According to the study of adsorption in HSE06+D4 (starting from r2SCAN's structures), the (001) face of TlScHfSe4 (thallium scandium hafnium selenide) (Pnma, orthorhombic) has a CO adsorption energy (HSE06+D4) of -0.63 eV.
At the the study of adsorption in HSE06+D4 (starting from r2SCAN's structures) level, the (101) face of CuZn2ScS4 (copper zinc scandium sulfide) (I-42m, tetragonal) (slab: large) shows a CO adsorption energy (HSE06+D4) of -0.72 eV.
At the the study of adsorption in HSE06+D4 (starting from r2SCAN's structures) level, the (001) surface of Pd2PBr (P-4m2) (slab: large) shows a CO adsorption energy (HSE06+D4) of -0.96 eV.
At the the study of adsorption in HSE06+D4 (starting from r2SCAN's structures) level, the (013) face of Li8P2Se (Immm, orthorhombic) shows a CO adsorption energy (HSE06+D4) of -0.38 eV.
According to the study of adsorption in HSE06+D4 (starting from r2SCAN's structures), the (10-10) face of Ba3Nb2VO9 (barium niobium vanadium oxide) (P6_3mc, hexagonal) has a CO adsorption energy (HSE06+D4) of -1.15 eV.
At the the study of adsorption in HSE06+D4 (starting from r2SCAN's structures) level, the (01-12) face of Ba3Ta2VO9 (barium tantalum vanadium oxide) (P-3m1, trigonal) (slab: large) shows a CO adsorption energy (HSE06+D4) of -1.08 eV.
At the the study of adsorption in HSE06+D4 (starting from r2SCAN+rVV10's structures) level, the (010) face of Zn2BeTe3 (zinc beryllium telluride) (Cc, monoclinic) (slab: large) shows a CO adsorption energy (HSE06+D4) of -0.85 eV.
According to the study of adsorption in HSE06+D4 (starting from r2SCAN's structures), the (001) surface of VNi5 (P2/m) has a CO adsorption energy (HSE06+D4) of -1.46 eV.
According to the study of adsorption in HSE06+D4 (starting from r2SCAN+rVV10's structures), the (010) face of BeCuGaS2Se (Cc, monoclinic) (slab: large) has a CO adsorption energy (HSE06+D4) of -0.71 eV.
At the the study of adsorption in HSE06+D4 (starting from r2SCAN's structures) level, the (010) face of AsBeGeP (Cc, monoclinic) (slab: large) shows a CO adsorption energy (HSE06+D4) of -0.86 eV.
According to the study of adsorption in HSE06+D4 (starting from r2SCAN+rVV10's structures), the (001) face of αII-oxovanadium(V) phosphate has a CO adsorption energy (HSE06+D4) of -0.34 eV.
According to the study of adsorption in HSE06+D4 (starting from r2SCAN's structures), the (01-11) face of intermetallic NiPdAl3 (P3m1, trigonal) has a CO adsorption energy (HSE06+D4) of -1.59 eV.
At the the study of adsorption in HSE06+D4 (starting from r2SCAN's structures) level, the (001) face of intermetallic Y4Pt9Al24 (C2/m, monoclinic) shows a CO adsorption energy (HSE06+D4) of -0.80 eV.
At the the study of adsorption in HSE06+D4 (starting from r2SCAN's structures) level, the (100) face of AgBaCuSe4Si (I-4, tetragonal) (slab: large) shows a CO adsorption energy (HSE06+D4) of -0.64 eV.
At the the study of adsorption in HSE06+D4 (starting from r2SCAN's structures) level, the (001) surface of NdBi2CuO4Cl2 (I-4m2) (slab: large) shows a CO adsorption energy (HSE06+D4) of -0.87 eV.
At the the study of adsorption in HSE06+D4 (starting from r2SCAN's structures) level, the (001) face of BaSc2Te4 (barium scandium telluride) (P2/m, monoclinic) shows a CO adsorption energy (HSE06+D4) of -0.40 eV.
According to the study of adsorption in HSE06+D4 (starting from r2SCAN+rVV10's structures), the (11-1) surface of ReI3 (C2/m) has a CO adsorption energy (HSE06+D4) of -0.57 eV.
At the the study of adsorption in HSE06+D4 (starting from r2SCAN's structures) level, the (10-14) face of MnVO2 (manganese vanadium oxide) (R-3m, rhombohedral) (slab: large) shows a CO adsorption energy (HSE06+D4) of -1.19 eV.
At the the study of adsorption in HSE06+D4 (starting from r2SCAN's structures) level, the (010) face of BiCuW2O8 (bismuth copper tungsten oxide) (P2/c, monoclinic) (slab: large) shows a CO adsorption energy (HSE06+D4) of -0.71 eV.
At the the study of adsorption in HSE06+D4 (starting from r2SCAN+rVV10's structures) level, the (11-20) face of Li2ThI6 (lithium thorium iodide) (P-31c, trigonal) (slab: large) shows a CO adsorption energy (HSE06+D4) of -0.47 eV.
At the the study of adsorption in HSE06+D4 (starting from r2SCAN's structures) level, the (001) face of Ni37Os2O40 (nickel osmium oxide) (P-1, triclinic) shows a CO adsorption energy (HSE06+D4) of -3.48 eV.
According to the study of adsorption in HSE06+D4 (starting from r2SCAN+rVV10's structures), the (100) face of half-Heusler PtSnZr (slab: large) has a CO adsorption energy (HSE06+D4) of -1.72 eV.
At the the study of adsorption in HSE06+D4 (starting from r2SCAN+rVV10's structures) level, the (110) face of B3 beryllium telluride (slab: large) shows a CO adsorption energy (HSE06+D4) of -0.90 eV.
At the the study of adsorption in HSE06+D4 (starting from r2SCAN's structures) level, the (100) face of Ba2ZnP2 (barium zinc phosphide) (Ibam, orthorhombic) shows a CO adsorption energy (HSE06+D4) of -0.41 eV.